DFT results

## YScAgCu (P4mm), neutral Sc vacancy, 32-atom cell
SG4 results
density of states within about 0.4 eV of the Fermi level: 0.823 states/eV per atom

## tetragonal Rh5Ge7 (No. 107), substitutional arsenic on the germanium site (As_Ge) (site 1 of 3), substituted fraction x = 1/21
HSE06 results
density of states within about 0.4 eV of the Fermi level: 0.284 states/eV per atom

## trigonal Y3Ni2AuIn3 (No. 157), neutral nickel vacancy (V_Ni), 27-atom simulation cell
r²SCAN results
density of states within about 0.4 eV of the Fermi level: 0.576 states/eV per atom

## MgZrIn6 (P4/mmm), Cu substituting for Mg, 1 in 4
r²SCAN results
density of states within about 0.4 eV of the Fermi level: 0.426 states/eV per atom

## Zr2Ir3In2 (R-3m), Pt substituting for Ir (11-fold site), 16.7% Pt
AM05 results
density of states within about 0.4 eV of the Fermi level: 0.399 states/eV per atom

## orthorhombic RuB2, substitutional gallium on the boron site (Ga_B), Ga doping level: 6.25%
PBEsol results
density of states within about 0.4 eV of the Fermi level: 0.270 states/eV per atom

## Zn (R-3m)
HISS results
density of states within about 0.4 eV of the Fermi level: 0.201 states/eV per atom

## hexagonal BaMg6Zn4 (No. 187), neutral magnesium interstitial (Mg_i), 33-atom simulation cell
OFR2 results
density of states within about 0.4 eV of the Fermi level: 0.379 states/eV per atom

## tetragonal Be12Pd (No. 139), substitutional cadmium on the palladium site (Cd_Pd), substituted fraction x = 1/4
HSE06 results
density of states within about 0.4 eV of the Fermi level: 0.164 states/eV per atom

## orthorhombic La5GeSi2 (No. 69)
PBEsol results
density of states within about 0.4 eV of the Fermi level: 0.990 states/eV per atom

## tetragonal BaAgSn (No. 129)
TM results
density of states within about 0.4 eV of the Fermi level: 0.658 states/eV per atom

## HfNi2B2 (I4/mmm), neutral Ni-on-B antisite, 25-atom cell
HSE06 results
density of states within about 0.4 eV of the Fermi level: 0.399 states/eV per atom

## Sn2Ge3C (Cm)
PBEsol results
density of states within about 0.4 eV of the Fermi level: 0.088 states/eV per atom

## TiV3C2P2 (P3m1), Se substituting for P (next to 3 Ti and 3 V), 1 in 8
optB88-vdW results
density of states within about 0.4 eV of the Fermi level: 0.430 states/eV per atom

## orthorhombic Mn3FeCo4 (No. 25)
rev-vdW-DF2 results
density of states within about 0.4 eV of the Fermi level: 1.395 states/eV per atom
spin polarisation near the Fermi level: 10.80 %
largest spin moment on one atom: 1.378 μB

## cubic V3Ru (No. 225), neutral vanadium vacancy (Vac_V) (next to 4 Ru and 4 V), 32-atom simulation cell
r²SCAN results
density of states within about 0.4 eV of the Fermi level: 0.823 states/eV per atom

## tetragonal Pt2AuCu5 (No. 139), substitutional palladium on the copper site (Pd_Cu) (next to 8 Cu and 4 Pt), substituted fraction x = 1/20
PBEsol results
density of states within about 0.4 eV of the Fermi level: 0.479 states/eV per atom

## TaSi2 (P3212), Ir substituting for Ta, 1 in 9
r2SCAN+rVV10 results
density of states within about 0.4 eV of the Fermi level: 0.254 states/eV per atom

## TaNb3W4 (Pmmm), Mo substituting for W (next to 8 Nb), 12.5% Mo
HISS results
density of states within about 0.4 eV of the Fermi level: 0.609 states/eV per atom

## tetragonal La2MnPt4Si3 (No. 115)
PBEsol results
remark: not the ground state
density of states within about 0.4 eV of the Fermi level: 0.657 states/eV per atom
spin polarisation near the Fermi level: -6.25 %
largest spin moment on one atom: 3.445 μB

## cubic TiNiCuZn (No. 216), substitutional cadmium on the copper site (Cd_Cu), substituted fraction x = 1/8
HSE06 results
density of states within about 0.4 eV of the Fermi level: 0.555 states/eV per atom

## ZrTaCo4 (F-43m), Al substituting for Co, 1 in 16
r²SCAN results
density of states within about 0.4 eV of the Fermi level: 1.056 states/eV per atom
spin polarisation near the Fermi level: 2.86 %
net spin moment of the cell: 17.9 μB
largest spin moment on one atom: 1.426 μB

## orthorhombic HfNiSb (No. 51)
r2SCAN+D3(BJ) results
remark: doubtful: the average over energy may be far from the value at the Fermi level itself, and can even change the other way
density of states within about 0.4 eV of the Fermi level: 0.545 states/eV per atom

## Pd5Cu3 (Cmmm)
HSE06 results
density of states within about 0.4 eV of the Fermi level: 0.516 states/eV per atom